First-principles data

NV⁻ in diamond with back Ge at (−1.4, +0.6, −1)% strain by our DFT code (PBE, 216 sites) => zero-field splitting D 2169 MHz, ¹³C Fermi contact term at C1 167 MHz, ¹³C hyperfine dipole–dipole term b at the C1 position 25.8 MHz
ClV⁺ in 3C-SiC with back C at (−2, −1.6, 0)% strain by VASP (HSE06) => zero-field splitting D 2755 MHz, rhombic zero-field splitting parameter E 577 MHz, ¹³C Fermi contact term at C1 61.2 MHz, ¹³C hyperfine dipole–dipole term b at the C1 position 30.6 MHz
NV⁻ centre (cap: Sn + 2 Ge) in (+0.8, −0.4, +0.2)%-strained 3C-SiC by our DFT code (PBE, 216 sites) => zero-field splitting D 872.7 MHz, rhombic zero-field splitting parameter E 87.7 MHz